We ran transition-state theory on r²SCAN+rVV10 on the reaction AlMe3 → C3H8Al* + H* (by C-H scission; AlMe3 = trimethylaluminium) on clean Cu(111) surface (in-plane cell area 0.88 nm², pressure of the gas 10 Pa) (remark: this method missed its lab check on sticking probabilities; assumes that the H is carried off) and found that its log10 of net reaction events per site per second at 150 °C, disregarding competing reactions is 1.7, its log10 of net reaction events per site per second at 250 °C, disregarding competing reactions is 1.4, its log10 of net reaction events per site per second at 350 °C, disregarding competing reactions is 1.2 and its log10 of net reaction events per site per second at 450 °C, disregarding competing reactions is 1.0.
We ran r²SCAN+rVV10 on a full inhibitor layer of butanethiol (bound by BuSH + OH* → C4H9S* + H2O) on a-TiO2 with an OH site density of 4.1 sites/nm² (in-plane cell area 1.46 nm², areal density of 2.7 molecules/nm²) (remark: this method missed its lab check on layers' densities and losses; one patch of a glass that a learned potential made; the full layer is unfavourable at 200 °C and 100 Pa) and found that its average reaction energy per molecule is 0.05 eV and its ΔEr of re-attaching the weakest-held molecule is 0.18 eV.
When the reaction Si-C + H2O → Si-OH + H-C of one molecule with one Si-C bond in a-SiC:H with 42 at.% H (modeled as Si40C44H60) (at one typical 1.88 Å bond of the attacked SiC4 unit, leaving-group C attached to 2 H and 2 Si, its other bonds at 107°, 108° and 111° to this one) is calculated with transition-state theory on r²SCAN+rVV10 (remark: not checked against measurements; the glass is a bond-switching model; no tunnelling or back reaction), the log₁₀(k0/s⁻¹) at 25 °C, with the zero-point term absorbed into the prefactor k0 is 13.0, the intrinsic rate constant at 400 °C with the molecule in place at the bond (log10 of the value in s⁻¹) is -10.1, the log₁₀ k_eff (effective rate per bond in s⁻¹, equilibrium with 1 bar gas, 400 °C) is -13.4, the log₁₀(k0/s⁻¹) at 400 °C, with the zero-point term absorbed into the prefactor k0 is 11.9, the intrinsic rate constant at 900 °C with the molecule in place at the bond (log10 of the value in s⁻¹) is -1.1 and the log₁₀ k_eff (effective rate per bond in s⁻¹, equilibrium with 1 bar gas, 900 °C) is -5.3.
We ran ωB97M-V on the gas-phase reaction W(OtBu)6 → W(OH)(OtBu)5 + Me2C=CH2 and found that its imaginary frequency of the transition state (absolute value) is 511 cm⁻¹, its internuclear distance of the partially broken C-H bond in the activated complex is 1.178 Å, its internuclear distance of the partially broken O-C bond in the activated complex is 2.695 Å and its length of the incipient O-H bond at the first-order saddle point is 1.643 Å.
We ran DFT-r2SCAN on the nitrogen-on-oxygen substitutional defect in amorphous indium-gallium-zinc oxide (In:Ga:Zn molar ratio of 1:1:2) (remark: a learned potential made the glass; not checked against measurements, and a related check on crystals missed) and found that its σ of ε(+1/-1) over sites is 0.32 eV and its standard deviation σ of the site-resolved (+1/-1) charge-state transition levels referenced to the valence-band maximum is 0.31 eV.
We ran B2GP-PLYP-D3(BJ)//ωB97X-D3(BJ) on the gas-phase dissociation GaCpMe2 → GaMe2 + Cp (remark: not checked against measurements) and found that its 0 K bond dissociation energy is 3.06 eV.
When an O atom (bonded to 1 In, 1 Ga and 1 Zn at 1.81 to 2.14 Å) in amorphous In-Ga-Zn-O (In:Ga:Zn = 1:1:4) (pristine structure from quench run 3) is calculated with DFT-r2SCAN (remark: such values missed their lab check; a learned potential made the glass), the ¹⁷O quadrupole coupling constant (C_Q) is 5.13 MHz and the asymmetry parameter of the nuclear quadrupole interaction is 0.47.
When the gas-phase dissociation GaMe2 → GaMe + CH3 is calculated with r²SCAN-D4//ωB97X-D3(BJ) (remark: not checked against measurements), the 0 K bond dissociation energy is 1.42 eV.
When gaseous Hf(NMe2)4 (name: tetrakis(dimethylamido)hafnium (TDMAH)) is calculated with r²SCAN-D4//ωB97X-D3(BJ) (remark: not checked against measurements; the ion is at best metastable), the EA_ad is -0.55 eV and the vertical detachment energy (VDE) of the anion is 0.54 eV.
When an isolated slab with 6 metal-atom layers built from bulk P21/c HfO2 in the (-111) orientation (bare, doped with 1 Al for Hf and 1 F for O per 44 Å² cell, dopants in the second cation layer) is calculated with r²SCAN on r²SCAN+rVV10 geometries (remark: the same calculation in r2SCAN+rVV10 missed its lab check), the Al segregation energy with respect to the middle of the slab (negative values favor segregation) is -0.288 eV per Al.
When a free-standing (100) film of 5 cation layers cut from rutile (P42/mnm) SnO2 (bare) is calculated with r²SCAN+rVV10 (remark: not checked against measurements), the average bond length d_avg of surface O coordinated to 2 metal atoms is 2.00 Å, the mean Bader charge of 2-coordinate oxygen at the surface is -1.16 e, the average bond length d_avg of surface O coordinated to 3 metal atoms is 2.10 Å and the mean Bader charge of 3-coordinate oxygen at the surface is -1.27 e.
When LiLuSn (No. 186) (relaxed using the r2SCAN functional) is calculated with PBEsol + Boltzmann transport with a constant mean free path (remark: the same calculation in r2SCAN missed its lab check), the apparent carrier density 1/(e·abs(⟨RH⟩)) at 295 K is 7.61 ×10²² cm⁻³ and the Hall mobility per nanometre of carrier mean free path (T = 295 K) is 0.173 cm² V⁻¹ s⁻¹.
When an O atom (bonded to 2 In, 1 Ga and 1 Zn; 3.38 Å from the defect) at interstitial H (charge +1; as a hydroxyl; nearest metals Zn at 2.4 Å, In at 2.4 Å, Zn at 2.5 Å, Zn at 2.7 Å and Zn at 2.7 Å) in amorphous In-Ga-Zn-O (In:Ga:Zn = 1:3:2) is calculated with DFT-r2SCAN (remark: not checked against measurements; a learned potential made the glass; without the cell's charged background, about 0.2 eV higher per unit of positive charge; with the core hole its sign may differ), the initial-state O 1s core-level binding energy shift relative to the O average in the defect-free film is -0.10 eV and the defect-induced initial-state shift in the O 1s binding energy of the same atom is 0.02 eV.
We ran ωB97M(2)//PBE0-D3(BJ) on the gas-phase reaction PtO2 → Pt + O2 (remark: not checked against measurements; spin-orbit coupling is treated only roughly; a ground state's spin is unsure) and found that its ΔrH(298 K) is 360.1 kJ/mol.
When a Ga atom (with a share of the trapped electrons; neighbours O at 1.86, 1.88 and 1.89 Å; nearest metal In at 2.74 Å; 1.31 Å from the defect) at an O vacancy holding one H (charge -1; as H on metal; the missing O was bonded to 3 In and 1 Ga; nearest metals Ga at 1.3 Å, In at 1.7 Å, In at 2.6 Å, In at 2.6 Å and In at 3.7 Å) in In-Ga-O in the amorphous phase (In:Ga at. ratio 3:1) is calculated with HSE06 ΔSCF on r²SCAN geometries (remark: not checked against measurements; a learned potential made the glass; metals trap two of the electrons, and in HSE06 such forms are almost never as stable as charge +1; without the cell's charged background, about 0.2 eV higher per unit of positive charge), the Ga 2p core-level shift (CLS) from the mean Ga binding energy in the pristine film is -0.12 eV.
We ran LAK on r²SCAN geometries on an O atom (bonded to 2 In and 2 Zn at 1.91 to 2.49 Å) in low-density amorphous InGaZnO4 (5.53 g/cm³) (pristine structure from quench run 7) (remark: such values missed their lab check; a learned potential made the glass) and found that its ¹⁷O quadrupole coupling constant (C_Q) is 2.82 MHz.
We ran DFT-r2SCAN on a vacancy of Mg next to a vacancy of O in MgO (Fm-3m) (charge 0) (remark: such values missed their lab check, which had only other elements; the frozen core may make Mg's shifts 10 to 20% too large) and found that its average change in magnesium 2p binding energy from its perfect-crystal value for 4 atoms 2.5 Å from the defect center (initial-state approximation) is 0.33 eV, its average change in magnesium 2p binding energy from its perfect-crystal value for 2 atoms 3.1 Å from the defect center (initial-state approximation) is -0.22 eV, its initial-state Mg 2p core-level shift ΔEB with respect to the perfect crystal for the atom at 3.3 Å from the defect centre is 0.51 eV, its average change in magnesium 2p binding energy from its perfect-crystal value for 4 atoms 3.7 Å from the defect center (initial-state approximation) is -0.22 eV and its initial-state Mg 2p core-level shift ΔEB with respect to the perfect crystal for the atom at 5.3 Å from the defect centre is -0.44 eV.
When the reaction CFCCHC(CF2)O* → CF2CCHCCF* + O* on Al-terminated θ-CuAl2(001) is calculated with harmonic transition-state theory on RPBE//rev-vdW-DF2, the log10 kf(200 °C) in s⁻¹ is 2.6, the log10 kf(300 °C) in s⁻¹ is 4.6, the log10 kf(400 °C) in s⁻¹ is 6.0 and the base-10 logarithm of the per-site reverse rate constant in s⁻¹ at 300 °C and unit coverages is -6.4.
We ran r²SCAN+rVV10 on the reaction O-H* + MoCl5 → O-MoCl4* + HCl at a full inhibitor layer of phenylphosphonic acid (bound by PhPO3H2 + OH* → PC6H6O3* + H2O; 3.4 per nm²), less one molecule per cell, on amorphous SiO2 with 4.1 OH per nm² (1.45 nm² cell) (remark: not checked against measurements; one patch of a glass that a learned potential made; the slab has a lower form) and found that its reaction energy from the separated reactants to the separated products is 0.06 eV.
We ran rev-vdW-DF2 on SiH4* → SiH3* + H* on acac-precovered Rh(111) (1.3 acac/nm²) (1.57 nm² cell, acac: acetylacetonate) (remark: this method missed its lab check on clean surfaces' barriers; the path may rise further; only an estimate, as no saddle converged; further bonds break past the saddle) and found that its TS energy vs. gas-phase reactant is -0.17 eV.
When an In atom (bonded to 4 O at 2.01 to 2.15 Å) in amorphous In-Ga-Zn-O (In:Ga:Zn = 2:2:1) (pristine structure from quench run 1) is calculated with DFT-r2SCAN (remark: such values missed their lab check, which had only other elements; a learned potential made the glass), the QCC C_Q for In-115 is -285 MHz and the asymmetry parameter of the nuclear quadrupole interaction is 0.63.
We ran r²SCAN-D4//ωB97X-D3(BJ) on the gas-phase dissociative ionization e⁻ + FeCpCl(CO)2 → FeCpCl(CO) + CO⁺ + 2 e⁻ (remark: not checked against measurements; a ground state's spin is unsure) and found that its minimum energy thermochemically required for the reaction at 0 K is 15.30 eV.
We ran r²SCAN+rVV10 on HfO2 (polar orthorhombic Pca2₁) doped with Sr on 3.12% of the cation sublattice and charge-balanced by vacancies on 1.56% of O sites ((111)-oriented film at -2% biaxial strain, single Hf31SrO63 special quasirandom structure) and found that its effective CN of Sr is 6.2, its mean bond length at Sr sites is 2.420 Å, its effective CN of Hf is 6.7, its mean bond length at Hf sites is 2.114 Å, its effective CN of O is 3.4 and its mean bond length at O sites is 2.115 Å.
When the reaction N-H* + SiH3(NSi2H6) → N-SiH2(NSi2H6)* + H2 on amorphous Si3N4 with 4.3 NH2 and 4.3 NH per nm² (1.16 nm² cell) is calculated with ωB97M-V//r²SCAN+rVV10 (remark: r2SCAN+rVV10 missed its lab check on barriers; a lower path may exist; an unconfirmed saddle; its edge-sharing tetrahedra may be unusually reactive; one patch of a glass that a learned potential made; the slab has a lower form), the activation barrier from the adsorbed state is 1.23 eV and the energy of the transition state with respect to the separated reactants is 0.45 eV.
We ran r²SCAN ΔSCF on the mean line of the regular Ti atoms inside the electrode in a stack of monoclinic HfO2(010) between TiN(001) electrodes with 3.7 more O per nm² (remark: one small model of the interface) and found that its EB(Ti 2p3/2) relative to EF, calibrated to one measured peak is 454.97 eV.
We ran scalar-relativistic r²SCAN on an isolated pair of neutral As and Y atoms (lowest electronic state found, positive if the Y end is positive) and found that its electric dipole moment at an internuclear distance of 0.3 Å is -0.52 D, its electric dipole moment at an internuclear distance of 0.35 Å is -3.77 D, its electric dipole moment at an internuclear distance of 0.4 Å is 2.30 D, its electric dipole moment at an internuclear distance of 0.45 Å is 2.47 D, its electric dipole moment at an internuclear distance of 0.5 Å is 2.08 D and its electric dipole moment at an internuclear distance of 0.6 Å is 3.18 D.
We ran PBE0-D3(BJ)/SMD//B3LYP-D4 with no outer waters and a literature proton hydration energy on the aqueous half-reaction [Cu(NH3)4(H2O)2]²⁺ + e⁻ ⇌ [Cu(NH3)4]⁺ + 2 H2O (remark: the same calculation in ωB97M-V/SMD missed its lab check; the method's mean absolute error on like measurements is 0.38 V) and found that its standard potential E° vs. SHE is -0.08 V.
When a platinum dopant on a ruthenium site in CsCl-type ruthenium aluminide is calculated with DFT-PBEsol (remark: not checked against measurements), the triply degenerate eigenvalue of the elastic dipole tensor (> 0 for dilatation of the crystal) is 1.3 eV.
When MnP-type platinum silicide is calculated with RPBE (remark: not checked against measurements; the lattice has imaginary phonons at 295 K in one or more functionals), the combined area of the spin-up and spin-down Fermi surfaces is 17.7 Å⁻², the ⟨vF⟩ is 7.49 ×10⁵ m/s and the DOS at EF is 0.244 states/(eV atom).
When a Ga atom (bonded to 4 O; 3.83 Å from the defect) at an O vacancy holding two H (charge 0; as two H on metals; the missing O was bonded to 2 In and 1 Zn; nearest metals In at 2.0 Å, Zn at 2.3 Å, In at 2.4 Å, Ga at 2.8 Å and Ga at 3.4 Å) in amorphous In-Ga-Zn oxide (In:Ga:Zn = 3:2:1) is calculated with LAK on r²SCAN geometries (remark: such values missed their lab check; a learned potential made the glass), the NQCC C_Q for Ga-71 is 28.6 MHz.
When an ordered monolayer of the alkyne C14H26 (R-C≡CH → RCC* + ½ H2, R = dodecyl) on bare Mo(110) surface is calculated with optB88-vdW on rev-vdW-DF2 geometries (remark: this kind of calculation missed its lab check), the most favourable monolayer density in terms of energy per molecule (of 3.58, 4.09 and 4.77) is 3.58 molecules/nm².
We ran RPBE on r²SCAN geometries on Zn on Ti's site in TiC (Fm-3m) (rich limits set by the pure elements or spontaneous vacancies, ignoring other compounds) (remark: not checked against measurements) and found that its heat of solution of bulk zinc at the Ti-rich limit is 4.86 eV and its heat of solution of bulk zinc at the C-rich limit is 4.36 eV.